Formula, Symmetry, System, Method, Remark, Result
SbBO3, -, "Zn substituting for Sb in a sheet, 1 in 6", r²SCAN+D3(BJ), doubtful, electron affinity χ 5.83 eV
CsAuCdSe2, C2/m, "neutral Cs vacancy, 30-atom cell, from the pure elements", DFT (PBEsol), -, E_f 3.16 eV
cadmium monoxide (CdO), P6_3/mmc, "(10-11) slab, 8.2 Å film", r²SCAN+D4+SOC, -, electron affinity χ 5.32 eV
SrHgAs2O7, P-1, "S_{O} center (site 3 of 7), 7.14% S", r²SCAN0+SOC, -, calculated largest gap near E_F 3.708 eV; calculated occupied-unoccupied gap 3.708 eV